- indium phosphide (space group F-43m), P vacancy at the P-core 30° Shockley partial, Burgers vector 1/6⟨112⟩, line along ⟨110⟩, glide plane (111), core structure: glide set, with its core atoms paired along the line, one defect per 16.7 Å of line: r²SCAN (remark: not checked against measurements) Fermi level above the bulk VBM at which the defect in the bulk changes between charge states +1 and -1 0.76 eV